Simulation summary

r2SCAN+SOC gives ZnNbTa [#129] an enthalpy of formation of 0.1 eV/atom.
HSE06+D3(BJ) predicts that Ta2CdCl6 [C2/m] has an enthalpy of formation of -1.1 eV/atom.
HSE06 predicts that PdRuYSi<sub>2</sub> [#119] (remark: doubtful: it includes the strain energy of another functional's geometry) has an enthalpy of formation of -1.1 eV/atom.
LAK predicts that PtHfSi [#62] (remark: doubtful: it includes the strain energy of another functional's geometry) has an enthalpy of formation of -1.1 eV/atom.
LDA gives TaTi<sub>3</sub>N [#221] an enthalpy of formation of -1.0 eV/atom.
GGA-PBEsol gives Sb<sub>3</sub>AlN<sub>3</sub>P [#156] an enthalpy of formation of 0.2 eV/atom.
AM05 predicts that ordered Hf<sub>0.5</sub>Zr<sub>1.5</sub>P [#107] has an enthalpy of formation of -1.1 eV/atom.
HSE06 predicts that Cd3Ga2 [P-3m1] has an enthalpy of formation of 0.1 eV/atom.
LDA gives VBi<sub>2</sub>SbO<sub>8</sub> [#82] an enthalpy of formation of -2.0 eV/atom.
r²SCAN predicts that Mg2LaCdP3 [P63/mmc] has an enthalpy of formation of -1.0 eV/atom.
HSE06 gives ordered Zr<sub>0.25</sub>Ti<sub>0.75</sub>N [#139] (remark: doubtful: it includes the strain energy of another functional's geometry) an enthalpy of formation of -1.8 eV/atom.
SCAN gives GaZn<sub>2</sub>V [#123] (remark: doubtful: it includes the strain energy of another functional's geometry) an enthalpy of formation of -0.2 eV/atom.
BEEF-vdW predicts that IrBa [#166] has an enthalpy of formation of -0.3 eV/atom.
GGA-PBEsol gives Ru<sub>2</sub>Zn<sub>3</sub>Y [#65] an enthalpy of formation of -0.2 eV/atom.
MACE-MPA-0 (machine-learned potential) gives AuAgRh<sub>2</sub>Hf<sub>8</sub> [#139] an enthalpy of formation of -0.5 eV/atom.
rev-vdW-DF2 predicts that MgBa<sub>4</sub>Te<sub>5</sub> [#166] (remark: doubtful: it includes the strain energy of another functional's geometry) has an enthalpy of formation of -1.6 eV/atom.